Simulation summary

compound & space group & case & theory & remark & result \\
\hline
MnB & Cmcm & (100) surface, 4.4 Å film & DFT-r2SCAN & - & electronic density of states near the Fermi level (within about 0.2 eV) 0.610 states/eV per atom; spin polarization ratio near the Fermi energy -35.77 %; largest local spin magnetic moment μ_spin 3.388 Bohr magnetons \\
Co2AsTe2 & P63/mmc & free-standing 2D crystal, 4L & HSE06+D3(BJ) & - & electronic density of states near the Fermi level (within about 0.2 eV) 0.195 states/eV per atom \\
Sn4PtS10 & C2/m & - & SevenNet-0+D3(BJ) (machine-learned potential) & - & G_H 13.31 GPa; polycrystalline Young's modulus (Hill) 34.12 GPa; Poisson's ratio (Hill) 0.281 \\
Pd3Au4Bi & I4/mmm & neutral missing Pd atom (v_Pd) (next to 8 Au and 4 Bi), 32-site supercell, all Δμ = 0 relative to the elemental phases & DFT-HSE06 & doubtful: it includes the strain energy of another functional's geometry & defect formation enthalpy ΔH_f 0.64 eV \\
SrCuF4 & I4/mcm & F-site S (S_F), 1 out of 16 & vdW-DF-C09 & - & total spin moment m_s of the cell 3 Bohr magnetons; largest local spin magnetic moment μ_spin 0.715 Bohr magnetons \\
ZrTa2Ir9 & P4/mmm & neutral missing Ir atom (v_Ir) (site 3 of 4), 24-atom supercell & AM05 & - & electronic density of states near the Fermi level (within about 0.4 eV) 0.613 states/eV per atom \\
Pd3Au4Cu & C2/m & (0 1 0) slab, 6.0-Å-thick slab & DFT-HSE06 & doubtful: it includes the strain energy of another functional's geometry & specific surface energy 1.25 J/m² \\
Ba3Mg2Zn & P4/mmm & (101) surface, 11.7 Å film & MACE-MPA-0 (machine-learned potential) & - & specific surface energy 0.43 J/m² \\
Rb2AgCl7 & C2/m & (0 1 0) slab, 6.9-Å-thick slab & DFT-PBEsol & - & specific surface energy 0.12 J/m² \\
Au8AgZn5 & I-4 & Zn-site In (In_Zn) (site 1 of 2), 1 out of 10 & DFT-HSE06 & - & electronic density of states near the Fermi level (within about 0.4 eV) 0.236 states/eV per atom \\
CrNi2 & I4/mmm & neutral missing Cr atom (v_Cr), 27-site supercell, μ_Ni at the Ni-rich limit & r²SCAN+rVV10 & doubtful: it includes the strain energy of another functional's geometry & defect formation enthalpy ΔH_f 2.17 eV \\
Y7Ga3N2 & P2/m & Ga-site Sn (Sn_Ga) (16-fold site), 1 out of 6 & DFT-PBEsol & - & energy of substitution -0.78 eV \\